Calculations on NbZrC₂ [R3̄m] with PBEsol with the coupling to phonons yield a Sommerfeld coefficient γ of 4.49 mJ/(mol K²).
With r²SCAN, we obtain for the (111) surface of Mg2Pd [Fd-3m] a work function of 3.2 eV.
With r²SCAN+U, we obtain for NbFeNiO₄F₂ [Pm] a calculated least direct gap of 2.38 eV.
Calculations on a (0001) slab of InZr₂C MAX phase with r²SCAN yield a surface energy of 1.7 J/m².